Simulation summary

With r2SCAN, we obtain for ordered Sn0.5Ge0.5Pb4 (R3m) (remark: doubtful: it includes the strain energy of another functional's geometry) a formation energy of 0.20 eV/atom.

With MACE-MPA-0 (machine-learned potential), we obtain for CdGa2O4 (I-4) a shear modulus (Hill average) of 27.82 GPa, a Young's modulus (Hill average) of 73.87 GPa, an elastic constant C11 of 104.2 GPa, an elastic constant C12 of 65.34 GPa, an elastic constant C13 of 59.94 GPa and an elastic constant C33 of 76.70 GPa.

Calculations on TiHfMn2O6 (R3) with LDA yield a largest spin moment on one atom of 4.041 μB.

With GW (G₀W₀@LDA), we obtain for MoSeTe (P-6m2) (remark: doubtful) a theoretical band gap of 1.11 eV.

With PBE+D3(BJ), we obtain for Bi2Sb2Se3Te3 (R3m) (+2% uniaxial strain along [11-20], other dimensions held) a theoretical band gap of 0.20 eV.

With SevenNet-0 (machine-learned potential), we obtain for Nb2Se5 (Pmmn) a lowest optical phonon at the zone centre (negative if imaginary) of 22.76 cm⁻¹.

Calculations on ordered Zr0.5Ti0.5O2 (P21/m) (at 5 GPa) with PBE (remark: doubtful) yield a hole mass (harmonic mean over directions) of 2.381 m_e.

Calculations on AlGa2ScN4 (P3m1) with PBE yield a lattice constant a of 3.266 Å, a lattice constant c of 10.56 Å, a density of 4.553 g/cm³, a mean distance to the nearest neighbour of 1.964 Å, a shortest distance from N to its first shell of neighbours of 1.890 Å and a longest distance from N to its first shell of neighbours of 2.149 Å.

With LDA, we obtain for a 2D sheet of PbSnSSe (-0.75% biaxial strain in its plane) a mean distance to the nearest neighbour of 2.665 Å, a height between the outermost atoms of 2.832 Å, a shortest distance from S to its first shell of neighbours of 2.644 Å and a longest distance from S to its first shell of neighbours of 2.730 Å.

Calculations on InGaO3 (R3c) (+1% biaxial strain in the (10-10) plane) with MACE-MPA-0 (machine-learned potential) yield an energy relative to the unstrained cell of 1.801 meV/atom and a mean in-plane stress, positive in tension of 2.497 GPa.

With rSCAN, we obtain for NbTiN2 (P4/mmm) (+2.4% biaxial strain in the (110) plane) a density of states within about 0.2 eV of the Fermi level of 0.502 states/eV per atom and a mean Fermi velocity of 7.115 10⁵ m/s.

Calculations on a 2D sheet of MoTe4Br (+2% uniaxial strain in its plane, at right angles to a shortest lattice vector) with SevenNet-0 (machine-learned potential) yield an energy relative to the unstrained cell of 0.458 meV/atom and a uniaxial stress, positive in tension of 0.160 N/m.

With PW91, we obtain for VTaS5 (Pm) a theoretical band gap of 0.00 eV.

With r2SCAN, we obtain for Al2Ga6P7As (P3m1) a volume of 20.6 Å³/atom.

Calculations on Ca3ZnSe4 (Pm-3m) with SevenNet-0 (machine-learned potential) yield a volume of 24.8 Å³/atom.

With AM05, we obtain for ZnCdCu2O4 (P4/mmm) a formation energy of -0.74 eV/atom.

With PET-OMAD-S (machine-learned potential), we obtain for YMg2CAs (P4mm) a shear modulus (Hill average) of 52.41 GPa, a Young's modulus (Hill average) of 127.5 GPa, an elastic constant C11 of 176.0 GPa, an elastic constant C12 of 43.80 GPa, an elastic constant C13 of 51.38 GPa and an elastic constant C33 of 77.99 GPa.

With HSE06@PBE, we obtain for WIn6O12 (R-3) a theoretical smallest direct gap of 3.736 eV.

Calculations on rutile germanium(IV) oxide (+1.6% uniaxial strain along [100]) with WC yield a lowest optical phonon at the zone centre (negative if imaginary) of 121.5 cm⁻¹.

Calculations on MgZnO2 (P3m1) (+3.6% biaxial strain in the (0001) plane) with PBE yield a theoretical band gap of 1.61 eV. Experimentally, Mg0.5Zn0.5O (alloy) has a band gap of 4.5 eV (film).

With PBE, we obtain for CdSnSSe (Pmm2) a formation energy of -0.42 eV/atom.

Calculations on a 2D sheet of Ti2Hf2S4TeSe3 (+1.5% uniaxial strain along a shortest lattice vector) with HSE06 yield a theoretical band gap of 0.73 eV.

Calculations on Hf2W2AlC3 (P-3m1) (-1.5% biaxial strain in the (0001) plane) with r2SCAN yield a lattice constant a of 3.154 Å, a lattice constant c of 24.06 Å, a density of 12.62 g/cm³, a mean distance to the nearest neighbour of 2.259 Å, a shortest distance from C to its first shell of neighbours of 2.090 Å and a longest distance from C to its first shell of neighbours of 2.317 Å.

Calculations on MgGeN2 (P-6m2) with LDA yield a formation energy of 0.47 eV/atom.

With SevenNet-l3i5 (machine-learned potential), we obtain for copper aluminium ditelluride (CuAlTe2) (I-42d) (+1.2% uniaxial strain along [110]) a volume of 28.1 Å³/atom.

Calculations on AgCs3O (P63/mmc) (-3% biaxial strain in the (10-10) plane) with PBEsol yield a lowest optical phonon at the zone centre (negative if imaginary) of 20.33 cm⁻¹, a mean electronic relative permittivity of 5.727 and a long-wavelength refractive index (mean over directions) of 2.393.

Calculations on Cu3CSe (Amm2) (-1.6% uniaxial strain along [010]) with PBE yield a density of states within about 0.2 eV of the Fermi level of 0.498 states/eV per atom, an energy relative to the unstrained cell of 0.455 meV/atom and a uniaxial stress, positive in tension of -0.653 GPa.

With PBE, we obtain for silicon(IV) oxide (SiO2) (C2) (+1.5% biaxial strain in the (001) plane) an electron effective mass of 0.58 m_e. Experimentally, SiO2 (amorphous) has an electron mass of 0.5 m_e (film, tunnelling effective mass, thermally grown thin oxide, Fowler-Nordheim tunnelling).

Calculations on WTiO5 (Pmc21) with TPSS yield an electron effective mass of 1.01 m_e.

Calculations on ordered GaSe0.5S0.5 (P-6m2) (-3.6% biaxial strain in the (0001) plane, other dimensions held) with LDA yield a hole mass (harmonic mean over directions) of 0.341 m_e, an energy relative to the unstrained cell of 29.06 meV/atom and a mean in-plane stress, positive in tension of -6.027 GPa.

Calculations on Al2Ga3In3As8 (P3m1) (-1.2% biaxial strain in the (0001) plane) with PBE yield an energy relative to the unstrained cell of 3.042 meV/atom and a mean in-plane stress, positive in tension of -1.561 GPa.

With PBEsol, we obtain for NbTi2CN2 (P3m1) a density of states within about 0.2 eV of the Fermi level of 0.377 states/eV per atom.